r²SCAN predicts that a Zn atom (bonded to 4 O; 2.33 Å from the defect) at interstitial H (charge +1; as a hydroxyl; nearest metals Zn at 2.3 Å, In at 2.5 Å, In at 2.5 Å, In at 2.7 Å and In at 2.8 Å) in amorphous indium-zinc oxide (1:3 In:Zn) (remark: not checked against measurements; a learned potential made the glass; without the cell's charged background, about 0.2 eV higher per unit of positive charge; with the core hole its sign may differ) has an initial-state Zn 1s core-level shift (CLS) from the mean Zn binding energy in the defect-free film of 0.06 eV and an initial-state Zn 1s core-level binding energy shift relative to the same atom in the defect-free structure of 0.29 eV. r2SCAN+rVV10 gives ZrS2 in P-3m1 (1T phase, slip plane (0001), shear direction [-1100], remaining stresses relaxed to zero) (remark: the indices depend on the axes' setting, which may be turned 180° about c from the usual one) a separation of the zirconium–sulfur neighbours most extended by the load when sheared to 0% strain of 2.566 angstrom, a separation of the zirconium–sulfur neighbours most extended by the load when sheared to 1.4% strain of 2.566 angstrom, a separation of the zirconium–sulfur neighbours most extended by the load when sheared to 3.5% strain of 2.566 angstrom, a separation of the zirconium–sulfur neighbours most extended by the load when sheared to 7% strain of 2.567 angstrom, a separation of the zirconium–sulfur neighbours most extended by the load when sheared to 10.5% strain of 2.567 angstrom and a separation of the zirconium–sulfur neighbours most extended by the load when sheared to 12.2% strain of 2.567 angstrom. GGA-PBEsol predicts that Sn 2-mer on monolayer hexagonal BN (most favorable adsorption geometry found, cluster unreacted with the surface) (remark: the same calculation in r2SCAN+rVV10 missed its lab check; the program warned about an electronic state) has an Eb/n relative to isolated gas-phase atoms (positive = bound) of 1.50 eV. r²SCAN gives an O atom (bonded to 1 In, 1 Ga and 2 Zn; 2.68 Å from the defect) at an O vacancy with one H 2.3 Å away (charge -1; as H on metal; the missing O was bonded to 1 Ga and 3 Zn; the metals nearest to the vacant site are Ga at 1.5 Å, Zn at 1.7 Å, Zn at 1.7 Å, Zn at 2.6 Å and In at 3.4 Å) in amorphous In-Ga-Zn-O (In:Ga:Zn = 1:3:6) (remark: such values missed their lab check; a learned potential made the glass; metals trap two of the electrons, and in HSE06 such forms are almost never as stable as charge +1; the sign means little, as η is near 1) an oxygen-17 quadrupolar coupling C_Q of 2.89 MHz and an EFG asymmetry parameter η of 0.99. RPBE on r2SCAN geometries gives one impact of a neutral 25 eV Ar atom on H-terminated Si(111) with 5.2 H per nm² replaced by F (perpendicular incidence, target point 0.1 Å from the highest Si, line 0.10 Å from H lying 1.5 Å above the top and 0.10 Å from Si lying at the top, substrate at 0 K, snapshot at the projectile's force maximum) (remark: not checked against measurements; one trajectory, not a mean) a potential energy with respect to the substrate at rest and the projectile at infinite separation of 7.58 eV. r2SCAN ΔSCF on r2SCAN+rVV10 geometries gives a C atom (in C12H33HfN4; bonded to 2 H, N and C; one of 4 alike) of reacted Hf(NEtMe)4 (turned into C12H33HfN4 (with H from the slab, on O)) on OH- and NH-covered beta-phase Si3N4(0001) (6.0 and 6.0 per nm², respectively) (surface coverage 0.67 nm⁻²) (remark: not checked against measurements; the surface is metastable, as it has a lower form; other products may be lower) a C 1s XPS peak shift in binding energy, referenced to C with bonds to 2 H, N and C in Hf(NEtMe)4 vapour of 0.18 eV, an initial-state effect on the C 1s BE shift, referenced to C with 2 H, N and C neighbours in gas-phase tetrakis(ethylmethylamido)hafnium of 0.98 eV and a final-state relaxation contribution to the C 1s XPS shift relative to C bonded to 2 H, N and C in the gas-phase Hf(NEtMe)4 molecule of -0.80 eV. HSE gives V_O with added H near the a-HfO2/a-In2O3 interface (within non-crystalline In2O3, 0.6 Å from interface no. 1) (remark: one site in one model; includes a wider rearrangement of the stack; a lower structure may be missing; the passivant doesn't stay bonded at the defect; its depth differs with its charge; not checked against measurements) an E_bind (> 0 if bound) relative to interstitial H 4.9 Å into amorphous In2O3, EF at VBM (a-In2O3) of -0.45 eV, a binding energy relative to interstitial H 4.9 Å into amorphous In2O3, bound positive, midgap Fermi level of amorphous In2O3 of -0.45 eV and a H binding energy relative to interstitial H 4.9 Å into a-In2O3, positive if bound, EF at the CBM of a-In2O3 of -0.45 eV. r²SCAN gives an In atom (with a share of the trapped electrons; neighbours O at 2.17, 2.24, 2.26, 2.27 and 2.31 Å; nearest metal In at 3.09 Å; 1.74 Å from the defect) at an O vacancy (charge 0; the missing O was bonded to 2 In and 1 Ga; nearest metals In at 1.7 Å, In at 1.9 Å, Ga at 2.6 Å, Ga at 3.1 Å and Ga at 3.4 Å) in amorphous In-Ga-Zn oxide (In:Ga:Zn = 3:2:1) (remark: a learned potential made the glass) an increase in s-electron count within the atomic sphere relative to the same atom without the defect of 0.09. HISS predicts that interstitial N in alpha-Al2O3 in R-3c (net spin 0 μB at charge +3 and 1 μB at charge +2) (remark: the same atoms are lower as another defect; such values missed their lab check) has a vertical emission energy for radiative electron capture at charge state +3 of 1.04 eV and an E_opt (vertical), hole photoionization to the valence band from charge +3 of 8.40 eV. LDA predicts that a PtSSe (S-Pt-Se from the bottom) on ZrS2 bilayer sliding from AbC AbC to AbC BcA stacking (stacking sequence read from the bottom up, capital letters denote anions, lattice-matched by strain) (remark: not checked against measurements; the LDA lacks long-range dispersion) has an interlayer binding energy in AbC AbC stacking of 15.41 meV Å⁻². r²SCAN predicts that an O atom (bonded to 2 In and 1 Ga; 1.59 Å from the defect) at interstitial H (charge -1; as a hydroxyl; nearest metals Ga at 2.4 Å, Zn at 2.5 Å, In at 2.6 Å, In at 2.8 Å and In at 2.9 Å) in amorphous In-Ga-Zn-O (In:Ga:Zn = 3:1:1) (remark: not checked against measurements; a learned potential made the glass; it may ionize in a larger cell; metals trap two of the electrons, and in HSE06 such forms are almost never as stable as charge +1; includes a lasting rearrangement of the glass; without the cell's charged background, about 0.2 eV higher per unit of positive charge; with the core hole its sign may differ) has an initial-state O 1s core-level shift (CLS) from the mean O binding energy in the defect-free film of 0.44 eV and an initial-state O 1s core-level binding energy shift relative to the same atom in the defect-free structure of 0.36 eV. RPBE//rev-vdW-DF2 predicts that the dissociation of adsorbed SiBr2I2 into adsorbed SiBr2I and I on Mo/Si-terminated tetragonal MoSi2(110) (remark: the barrier may be too low, as DFT didn't follow the whole path) has a reaction barrier measured from the adsorbed reactant of 0.27 eV and a transition-state energy referenced to the vapour-phase reactant of -1.05 eV. rev-vdW-DF2 predicts that the reaction Ru(Me-amd)2* → Ru(Me-amd)* + Me-amd* on Al/Ru-terminated RuAl(110) (Me-amd: N,N'-dimethylacetamidinate) (remark: this method missed its lab check; the barrier may be far too high, as the path may not begin at the reactant's lowest pose) has a reaction barrier measured from the adsorbed reactant of 1.87 eV. r2SCAN+rVV10 gives a hexagonal wurtzite AlN(0001) slab between the Ti-terminated (111) surfaces of two TiN electrodes shorted together (8 cation planes thick, rock-salt TiN strained to fit the film, abrupt single-domain model, with 1/3 N added for each outermost cation at its top interface, polarized away from the top interface, planes counted from the interface that the polarization points away from) (remark: not checked against measurements) a DOS(EF) of cation plane 1 of 0.011 per eV per cation, a DOS(EF) of cation plane 2 of 0.00076 per eV per cation, a DOS(EF) of cation plane 3 of 7.9e-05 per eV per cation, a DOS(EF) of cation plane 4 of 1e-05 per eV per cation, a DOS(EF) of cation plane 5 of 2.8e-05 per eV per cation and a DOS(EF) of cation plane 6 of 0.00023 per eV per cation. r2SCAN+rVV10 gives the band of the bend of GeH bonded to three Ge (2 modes per cell) at the reacting site before the step O-H* + MoO2Cl2 → O-MoO2Cl* + HCl on Ge(100)-(2×1) with 0.5 ML OH and 0.5 ML H (one of each on every dimer, OH all on one side of the row) (1.3 nm² surface cell) (remark: not checked against measurements) an out-of-plane IR intensity per cell of 0.4 km/mol. PBE0-D3(BJ) on r2SCAN+rVV10 geometries predicts that the reaction Nb-O + CH3OH → Nb-OCH3 + H-O of one molecule with one Nb-O bond in glassy Nb2O5 (for one 3.39 Å Nb–O bond chosen for its low-energy transition state, attacked Nb coordinated by 5 O, leaving O by 2 Nb, Nb–O–Nb angles 113° and 134° to that bond) (remark: not checked against measurements; a learned potential made the glass; other bonds change too; the search is unsure in glasses with a metal; counted from a lower form of the glass) has a reactant complex energy with respect to the isolated molecule and the empty glass of -0.61 eV.